TiN (100), bare, reaction C4H12NSi* + H2 → C4H13NSi + H* at a full inhibitor layer of bis(dimethylamino)dimethylsilane (bound by SiMe2(NMe2)2 → SiC4H12N* + C2H6N*; 1.1 per nm²), cell footprint 1.78 nm² | r2SCAN+rVV10 (remark: other bonds change too) | length of the new H-N bond in the product 1.03 Å